crystal	method	polycrystalline shear modulus in the Voigt-Reuss-Hill approximation [GPa]	aggregate Young's modulus Y (VRH) [GPa]	elastic modulus C11 [GPa]	elastic modulus C12 [GPa]	elastic modulus C44 [GPa]	experimental value
cubic perovskite barium titanate	r2SCAN meta-GGA	119.3	293.0	312.5	112.8	134.4	Young's modulus 120 GPa (cubic, ceramic, above Tc), C11 214 GPa (cubic), C12 140 GPa (cubic), C44 108 GPa (cubic, single crystal, paraelectric phase); BaTiO3 (tetragonal, P4mm): shear modulus 67 GPa (293 K, polycrystal average from single-crystal data)